r2SCAN ΔSCF on HSE06 geometries run on amorphous SiO2 on amorphous InGaZnO4, O atom (bonded to 1 H at 1.01 Å, 1 Ga at 1.90 Å and 1 In at 2.17 Å; bonded to the added H; 6.8 Å into the amorphous InGaZnO4 from the interface) at an O vacancy with added H (charge +3; 6.3 Å into the amorphous InGaZnO4 from the interface) in a stack (remark: atoms' shifts narrowly missed their lab check; one small model of the interface; includes a wider rearrangement of the stack; atoms move off their sites; the passivant doesn't stay bonded at the defect) finished: EB − ⟨EB⟩ for O 1s (average taken inside the amorphous InGaZnO4 without the defect) = 1.98 eV
transition-state theory on rev-vdW-DF2//r2SCAN+rVV10 run on clean Si(001)-2×1, strained by −3.0% in its plane, reaction Ga (adatom) + Si (top layer) → Ga (top layer) + Si (adatom) (an adatom's exchange into the top layer), 2.22 nm² cell (remark: not checked against measurements; a bare dimer is flat rather than buckled in some state; a structure isn't fully relaxed) finished: decadic logarithm of the kinetic constant for passing over the barrier, k in s⁻¹, at 400 °C = 4.1, decadic logarithm of the kinetic constant for passing over the barrier, k in s⁻¹, at 600 °C = 6.1, decadic logarithm of the kinetic constant for passing over the barrier, k in s⁻¹, at 800 °C = 7.4, decadic logarithm of the kinetic constant for passing over the barrier, k in s⁻¹, at 1000 °C = 8.3
RPBE//r2SCAN+rVV10 run on clean (111) surface of copper, Mo(CO)6 adsorbed, 0.88 nm² periodic slab model (remark: not checked against measurements) finished: molecular E_ads, negative for exothermic adsorption = 1.85 eV
LDA run on wurtzite AlN with Zn on 16.7% of the cation sites and Hf on 16.7% of the cation sites, (0001) film at +3% biaxial strain, one quasi-random Al32Zn8Hf8N48 cell (remark: not checked against measurements) finished: ε⊥(0) relative to c at fixed strain = 10.41, ε∥(0) for E ∥ c at fixed strain = 15.84
RPBE//rev-vdW-DF2 run on Rh(cyclo[CCHCHCHCH]) adspecies on the (211) surface of rhodium (remark: the same calculation in rev-vdW-DF2 missed its lab check) finished: formation energy E_f with respect to solid rhodium and gaseous CH4 and H2 = 6.23 eV
r2SCAN run on amorphous multicomponent oxide with In, Ga and Zn cations in a mole ratio of 3:1:2, O atom (neighbours Ga at 1.83 Å (which has 4 O), Zn at 1.86 Å (4 O), In at 2.08 Å (5 O); 3.05 Å from the defect) at an O vacancy holding one H (charge +1; as H on metal; the missing O was bonded to 2 In, 1 Ga and 1 Zn; nearest metals In at 2.0 Å, In at 2.2 Å, Ga at 2.3 Å, Zn at 2.9 Å and Ga at 3.3 Å) (remark: not checked against measurements; a learned potential made the glass; without the cell's charged background, about 0.2 eV higher per unit of positive charge; with the core hole its sign may differ) finished: initial-state O 1s core-level shift (CLS) from the mean O binding energy in the defect-free film = -0.04 eV, initial-state ΔBE(O 1s) vs. the same atom without the defect = -1.09 eV
r2SCAN run on α-Al2O3 (R-3c, rhombohedral), substitutional Co on the Al site (CoAl), most stable geometry for each charge state (remark: not checked against measurements) finished: V_rel (q = -1, EF = VBM) = 5.5 Å3, defect relaxation volume in charge state -1 at EF = E_CBM = -2.4 Å3
DD-RSH-CAM run on zinc-blende AlP, substitutional Cl on the P site (ClP) (remark: this charge state isn't settled) finished: d_min(Cl–Al), q = 0 = 2.48 Å, magnitude of the Cl displacement from its lattice site for defect charge 0 = 0.18 Å
ωB97M-V/SMD//B3LYP-D4 run on the aqueous cleavage of the Si-O bond of Si(OH)2F-OSiH3 (a cluster model of SiO2) by two HF, 3 further explicit waters, etchant at 1 mol/L, its parts already together, associative path (remark: this method missed its lab check) finished: electronic energy of the reactant complex relative to the isolated reactants = -40.2 kJ/mol, electronic energy change from the isolated reactants to the first TS (silicon–fluorine bond formation and 4 hydrogen transfers) = -13.6 kJ/mol, relative electronic energy of the first intermediate (adduct, separated reactants = 0) = -56.3 kJ/mol, electronic energy of TS2 (2 H transfers) relative to the separated reactants = -36.2 kJ/mol, ΔEel(separated reactants → adduct IM2) = -55.6 kJ/mol, Eel(TS3, Si–O breaking and H transfer) − Eel(separated reactants) = -25.9 kJ/mol
rev-vdW-DF2//r2SCAN+rVV10 run on otherwise clean Si(001)-(2×1) with one subsurface Ge atom directly below the reaction site, reaction H* + H* → H2(g) (recombinative desorption) at neighbouring atoms of two dimers in one row (Si-H and Si-H), 2.36 nm² simulation cell (remark: not checked against measurements; a bare dimer is flat rather than buckled in some state; includes a rearrangement after desorption) finished: energy of desorption of the gaseous product = -0.46 eV
rev-vdW-DF2 run on single Ti-for-Mo substitution 3.1 Å under the terminating Si plane of tetragonal MoSi2(112) (remark: this method missed its lab check on pure metals) finished: Ti_Mo defect formation energy with chemical potentials from solid Ti and solid Mo = 0.27 eV, ΔE_seg (this site minus the equivalent site at 5.0 Å depth) = -0.08 eV
ωB97M-V/SMD//B3LYP-D4 with no outer waters run on aqueous species Zn(C5H7O2)(H2O)4⁺, octahedral, singlet, ligand bound by 2 carbonyl O; ligand, in any protonation state: acetylacetonate finished: Zn charge in Knizia's intrinsic atomic orbital scheme = 1.56 e, intrinsic atomic orbital charge on the acetylacetonate ligand = -0.81 e, ⟨q_IAO⟩ of the H₂O ligands = 0.06 e, IAO partial charge of the most positively charged hydrogen atom = 0.433 e
r2SCAN+rVV10 run on monoclinic HfO2, space group P21/c, pinned to the (011) surface mesh of the polar phase at -3% biaxial strain, own lowest-energy film orientation finished: average Bader charge of Hf = 2.73 e, average Bader charge of O = -1.36 e
r2SCAN run on Cl at the coincidence interface of Ir(111) with Ta-terminated WC-type TaN(0001), one solute atom per 1.02 nm², matched at 16:13 surface cells, rotated by 13.9°, TaN strained by 2.7% and 2.7% (remark: this method missed its lab check; an idealized interface, with no sites tried inside the TaN; the host has moments that may be an artifact; the conductor would break within itself first) finished: Rice-Wang strengthening energy per solute atom (positive = strengthening, negative = embrittling), solute remaining on the TaN surface = -7.14 eV, change in Griffith work of interfacial separation due to the solute, per unit area, solute on the TaN free surface after cleavage = -1.12 J/m²
r2SCAN+rVV10 run on single Zr atom on freestanding pristine monolayer 1T-PtS2 (remark: this method missed its lab check) finished: adsorption energy at the most stable site, relative to the isolated atom (positive = bound) = 7.69 eV, saddle-point energy for permeation relative to the free atom = -4.74 eV, ΔE at the most stable site vs. bulk Zr = -1.73 eV, energy change on moving one Zr atom from the bulk to the transition state for crossing the sheet = 1.22 eV
HSE06 run on GaN, N–Al defect pair (N_i–Al_Ga), charge 0, spin 1/2, about C1 symmetry, nucleus: Ga with 4 N at 1.86 to 1.93 Å, 1.86 Å from the atom with the most spin (remark: the isotropic part lacks core polarization) finished: ⁶⁹Ga A-tensor eigenvalue of least magnitude = -73.6 MHz, intermediate-magnitude principal value of the ⁶⁹Ga hyperfine tensor = -78.7 MHz, largest-magnitude principal value of the ⁶⁹Ga hyperfine tensor = -82.7 MHz
r2SCAN run on S at the Σ11 (113)[1-10] STGB in bcc Mo, one impurity atom per 0.99 nm² (remark: this method missed its lab check) finished: lowest segregation energy, referenced to a substitutional site in bulk Mo (negative values favour segregation) = -2.78 eV
r2SCAN+rVV10 run on a free-standing (110) film of 6 cation layers cut from tetragonal (P42/nmc) ZrO2, indexed on a 3.6 × 3.6 × 5.2 Å cell, bare (remark: not checked against measurements; it may have no barrier to the lower form; only metastable) finished: average surface M–O_2c bond length = 2.05 Å, ⟨q_Bader⟩ of surface O_2c = -1.27 e, average surface M–O_4c bond length = 2.26 Å, ⟨q_Bader⟩ of surface O_4c = -1.35 e
r2SCAN+rVV10 run on bare Ru(0001), reaction [C2F3O2]* + Hf(NMe2)4 → NMe2* + [C2F3O2]Hf(NMe2)3* (Hf(NMe2)4 = tetrakis(dimethylamido)hafnium) at a full inhibitor layer of CF3COOH (bound by CF3COOH → C2O2F3* + ½ H2; 6.3 per nm²), less one molecule per cell,, 1.57 nm² cell (remark: not checked against measurements; from a constrained structure, not a true saddle; the adsorbed precursor is ionized, so this holds only at about one per cell) finished: activation barrier from the adsorbed state = 1.40 eV
r2SCAN run on amorphous multicomponent oxide with In, Ga and Zn cations in a mole ratio of 1:1:2, Zn atom (bonded to 4 O; 3.42 Å from the defect) at interstitial H (charge +1; as a hydroxyl; nearest metals Ga at 2.3 Å, Zn at 2.4 Å, Zn at 2.5 Å, Zn at 2.6 Å and In at 3.1 Å) (remark: such values missed their lab check; a learned potential made the glass) finished: nuclear quadrupole coupling constant C_Q of ⁶⁷Zn = -24.8 MHz, electric field gradient asymmetry parameter = 0.53
r2SCAN run on amorphous In-Ga-O with In:Ga = 1:1, O atom (bonded to 1 In and 2 Ga at 1.82 to 2.14 Å), non-defective cell, melt-quench realization 3 (remark: such values missed their lab check; a learned potential made the glass) finished: ¹⁷O QCC (C_Q) = 5.55 MHz, electric field gradient asymmetry parameter = 0.44
B3LYP-D4/C-PCM run on the aqueous cleavage of the Si-Si bond of Si(AsH2)(SiH3)(OH)-SiH3 (a cluster model of silicon with arsenic) by HF2⁻, 3 further explicit waters, etchant at 1 mol/L, associative path (remark: this method missed its lab check) finished: G(top) − G(bottom) at 25 °C for the two points that set the ωB97M-V barrier = 96.5 kJ/mol
rev-vdW-DF2 run on β-Si3N4(0001) with OH and NH coverages of 6.0 and 6.0 nm⁻², band of the bend of NH bonded to two Si (mixed with the torsion of OH bonded to Si; bend of OH bonded to Si; the lower in wavenumber of 2 such; 9 modes per cell), slab model with a cell area of 1.5 nm² (remark: not checked against measurements) finished: infrared band strength per cell for out-of-plane polarisation = 18 km/mol
scalar-relativistic r2SCAN run on an isolated pair of neutral F and Mn atoms, lowest electronic state found, head-on collision, by centre-of-mass energy (remark: not checked against measurements) finished: closest-approach distance at 1000 eV = 0.3898 Å, closest-approach distance at 3000 eV = 0.2424 Å
transition-state theory on r2SCAN+rVV10 run on amorphous SiO2 with 4.1 OH per 100 Å² of surface, bis(ethylcyclopentadienyl)ruthenium adsorbed on a full inhibitor layer of 2,2,6,6-tetramethyl-3,5-heptanedione (enol) (bound by Hthd + OH* → C11H19O2* + H2O; 1.4 per nm²), less one molecule per cell,, 1.45 nm² periodic slab model (remark: not checked against measurements; one patch of a glass that a learned potential made; the slab has a lower form; with estimated vibrations) finished: Ea(molecular desorption, 250 °C) in the Arrhenius rate law = 0.88 eV, log10 of the pre-exponential factor for molecular desorption in s⁻¹ at 250 °C = 18.2, 150 °C rate constant for desorption as the intact molecule, as log10(k/s⁻¹) = 7.7, 250 °C rate constant for desorption as the intact molecule, as log10(k/s⁻¹) = 9.8, 350 °C rate constant for desorption as the intact molecule, as log10(k/s⁻¹) = 11.1
transition-state theory on ωB97M-V//PBE0-D3(BJ) run on the gas-phase reaction GeH3(NH2) → GeH2 + NH3 (remark: not checked against measurements) finished: log10 of the high-pressure-limit rate constant in s⁻¹ at 200 °C = -13.2, log10 of the high-pressure-limit rate constant in s⁻¹ at 300 °C = -8.5, log10 of the high-pressure-limit rate constant in s⁻¹ at 400 °C = -5.2
r2SCAN+rVV10 run on 1T-HfS2 (P-3m1, trigonal), interstitial Cu atom (Cu_i) finished: Q_Bader(Cu), q = +1 = 0.58 e
harmonic transition-state theory on r2SCAN+rVV10//rev-vdW-DF2 run on Ta(CH3O)* → Ta* + CH3O* step on silicon-terminated TaSi2(10-12) (remark: the same calculation in rev-vdW-DF2 missed its lab check on barriers; the saddle has no imaginary mode on a rigid slab; the barrier may be too low, as DFT didn't follow the whole path) finished: base-10 logarithm of the forward reaction rate constant in s⁻¹ at 200 °C = -9.5, base-10 logarithm of the forward reaction rate constant in s⁻¹ at 300 °C = -5.8, base-10 logarithm of the forward reaction rate constant in s⁻¹ at 400 °C = -3.2, 300 °C reverse rate constant per site at unit coverages, log10(k/s⁻¹) = 4.8
r2SCAN-D4//ωB97X-D3(BJ) run on gaseous ReF4, name: rhenium tetrafluoride (remark: the doublet is spin-contaminated, so the true gap may differ much) finished: ΔE_elec (doublet − quartet) = 0.14 eV
r2SCAN run on hydrogen at the coincidence-lattice interface of rhodium (111) with the nitrogen-terminated (0001) face of WC-type TaN, lowest-energy site, one solute atom per 1.00 nm², 16:13 surface unit cell match, twist angle 13.9°, TaN strain 1.5% and 1.5% (remark: an idealized interface, with no sites tried inside the TaN) finished: nearest Rh neighbor distance of the H solute = 1.80 Å, H solute charge from Bader analysis = -0.12 e, V_Voronoi of the H solute = 11.8 Å3
HSE06 on r2SCAN geometries run on InGaZnO4 in the amorphous state, Zn atom (bonded to 4 O at 1.93 to 2.01 Å), non-defective cell, melt-quench realization 5 (remark: such values missed their lab check; a learned potential made the glass) finished: nuclear quadrupole coupling constant C_Q of ⁶⁷Zn = -8.6 MHz
a collision-limit estimate on CCSD(T)//PBE0-D3(BJ) run on gas-phase reaction GaMe2(SMe) → GaMe2 + SMe (remark: not checked against measurements) finished: log10(k∞,max/s⁻¹) at 200 °C = -20.5, log10(k∞,max/s⁻¹) at 300 °C = -13.7, log10(k∞,max/s⁻¹) at 400 °C = -8.9